Simulation summary

When the gas-phase dissociative electron attachment e⁻ + SeH(OEt) → SeH + OEt⁻ is calculated with PBE0-D3(BJ)//ωB97X-D3(BJ) (remark: not checked against measurements), the thermodynamic threshold energy at 0 K is 0.55 eV. We ran B2GP-PLYP-D3(BJ)//ωB97X-D3(BJ) on the electron-attachment-induced cleavage of vapor-phase WF5Cl into neutral WF5 and the atomic chlorine anion (remark: not checked against measurements) and found that its thermodynamic threshold energy at 0 K is -0.19 eV. When the gas-phase dissociative ionization e⁻ + Pd(allyl)F → PdF + allyl⁺ + 2 e⁻ is calculated with B2GP-PLYP-D3(BJ)//ωB97X-D3(BJ) (remark: not checked against measurements), the thermodynamic threshold energy at 0 K is 11.05 eV. When the gas-phase dissociative ionization e⁻ + SiH3(SMe) → SiH3⁺ + SMe + 2 e⁻ is calculated with PBE0-D3(BJ)//ωB97X-D3(BJ) (remark: not checked against measurements), the thermodynamic threshold energy at 0 K is 11.69 eV. When the gas-phase dissociative electron attachment e⁻ + P(OMe) → P⁻ + OCH3 is calculated with PBE0-D3(BJ)//ωB97X-D3(BJ) (remark: not checked against measurements), the thermodynamic threshold energy at 0 K is 2.45 eV. We ran CCSD(T)//ωB97X-D3(BJ) on gas-phase dissociative attachment (e + LaCl3(OH2) → H2O + LaCl3⁻) (remark: not checked against measurements) and found that its thermodynamic threshold energy at 0 K is -0.50 eV. When the gas-phase dissociative ionization e⁻ + Rh(MeCp)(C2H4)2 → Rh(MeCp)(C2H4) + C2H4⁺ + 2 e⁻ is calculated with r2SCAN-D4//ωB97X-D3(BJ) (remark: not checked against measurements), the thermodynamic threshold energy at 0 K is 11.95 eV. When the F-loss channel forming ClO3⁻ in DEA to gaseous ClO3F is calculated with ωB97M-V//ωB97X-D3(BJ) (remark: not checked against measurements), the thermodynamic threshold energy at 0 K is -1.37 eV. We ran B2GP-PLYP-D3(BJ)//ωB97X-D3(BJ) on the gas-phase ion-pair formation e⁻ + GaMe(OMe) → Ga(OMe)⁺ + CH3⁻ + e⁻ (remark: not checked against measurements) and found that its thermodynamic threshold energy at 0 K is 9.98 eV. When the electron-attachment-induced cleavage of vapor-phase SnHF2 into neutral SnF2 and the atomic hydrogen anion is calculated with ωB97M-V//ωB97X-D3(BJ) (remark: not checked against measurements), the thermodynamic threshold energy at 0 K is 0.05 eV. When the gas-phase dissociative electron attachment e⁻ + BH2(OMe) → BH2 + OCH3⁻ is calculated with CCSD(T)//ωB97X-D3(BJ) (remark: not checked against measurements), the thermodynamic threshold energy at 0 K is 4.49 eV. We ran PBE0-D3(BJ)//ωB97X-D3(BJ) on the gas-phase dissociative ionization e⁻ + ZrH(NHMe)3 → Zr(NHMe)3⁺ + H + 2 e⁻ (remark: not checked against measurements) and found that its thermodynamic threshold energy at 0 K is 8.36 eV. When the gas-phase DI channel e⁻ + SnH3Br → 2e⁻ + SnH3⁺ + Br is calculated with CCSD(T)//ωB97X-D3(BJ) (remark: not checked against measurements), the thermodynamic threshold energy at 0 K is 10.99 eV. When the gas-phase ion-pair formation e⁻ + WBr2 → WBr⁺ + Br⁻ + e⁻ is calculated with B2GP-PLYP-D3(BJ)//ωB97X-D3(BJ) (remark: not checked against measurements), the thermodynamic threshold energy at 0 K is 8.49 eV. We ran B2GP-PLYP-D3(BJ)//ωB97X-D3(BJ) on dissociative ionization of gaseous W(PF3)3 by electron impact to give W(PF3)2 + PF3⁺ + 2 e⁻ (remark: not checked against measurements) and found that its thermodynamic threshold energy at 0 K is 14.44 eV. We ran ωB97M-V//ωB97X-D3(BJ) on the gas-phase dissociative electron attachment e⁻ + 1-C6H12 → CH3CH2CH2CHCHCH2⁻ + H (parent molecule: 1-hexene) (remark: not checked against measurements) and found that its thermodynamic threshold energy at 0 K is 3.04 eV.